Simulation summary

We ran DD-r2SCAN on the silicon self-interstitial in β-Si3N4 [P63/m] (total magnetic moment 1 μB for q = +1 and 0 μB for q = 0) (remark: the spin is unsure) and found that its generalized coordinate change ΔQ, charge states +1/0 is 3.41 amu^½ Å and its largest single-atom relaxation between charge states +1 and 0 is 0.47 Å.
We ran HISS on Re on Hf's site in monoclinic HfO2 [P21/c] (net spin 3 μB at charge -2 and 2 μB at charge -3, in a metastable form at charge -3) (remark: one charge is never the lowest (negative U); the spin is unsure) and found that its generalized coordinate change ΔQ, charge states -2/-3 is 2.99 amu^½ Å and its largest single-atom relaxation between charge states -2 and -3 is 0.17 Å.
When As on O's site in alpha-quartz SiO2 [P3221] (net spin 0 μB at charge +3 and 1 μB at charge +2) is calculated with HISS (remark: it has rearranged away from the named sites; an unsure charge correction; a lower state was found), the generalized coordinate change ΔQ, charge states +3/+2 is 6.40 amu^½ Å and the largest single-atom relaxation between charge states +3 and +2 is 0.61 Å.
We ran DD-r2SCAN on interstitial Fe in 4H-SiC [P63mc] (net spin 2 μB at charge 0 and 1 μB at charge -1) and found that its generalized coordinate change ΔQ, charge states 0/-1 is 1.43 amu^½ Å and its largest single-atom relaxation between charge states 0 and -1 is 0.14 Å.
We ran HSE06 on an oxygen vacancy in corundum (Al2O3) (total magnetic moment 1 μB for q = -1 and 0 μB for q = -2) (remark: one charge is never the lowest (negative U)) and found that its generalized coordinate change ΔQ, charge states -1/-2 is 2.04 amu^½ Å and its largest single-atom relaxation between charge states -1 and -2 is 0.26 Å.
We ran HSE06 on Pb on Ga's site in wurtzite GaN [P63mc] (net spin 0 μB at charge +1 and 1 μB at charge 0) and found that its generalized coordinate change ΔQ, charge states +1/0 is 1.11 amu^½ Å and its largest single-atom relaxation between charge states +1 and 0 is 0.14 Å.
We ran HSE06 on an O vacancy near the SiO2/Si0.5Ge0.5(001) interface, with Si0.5Ge0.5 strained to Si (0.7 Å from interface 2 in a-SiO2, coordinated by 2 Si) (remark: one site in one model; one charge is only metastable; includes a wider rearrangement of the stack; the carrier is trapped on other atoms nearby; not converged with the cell's size; this method missed its lab check; includes rebonding) and found that its offset ΔQ of the potential energy minima in the configuration coordinate diagram, 0/-2 is 21.8 amu^½ Å.
We ran DD-r2SCAN on substitutional niobium in Si (total magnetic moment 1 μB for q = 0 and 2 μB for q = -1) and found that its generalized coordinate change ΔQ, charge states 0/-1 is 0.62 amu^½ Å and its largest single-atom relaxation between charge states 0 and -1 is 0.02 Å.
We ran HISS on a vacancy of Ga next to a vacancy of O in InGaZnO4 [P2/m] (with its cations ordered, on the O site with 2 Ga + 2 Zn neighbours at a mean 1.99 Å, net spin 2 μB at charge +1 and 1 μB at charge 0) (remark: one charge is never the lowest (negative U)) and found that its generalized coordinate change ΔQ, charge states +1/0 is 3.73 amu^½ Å and its largest single-atom relaxation between charge states +1 and 0 is 0.30 Å.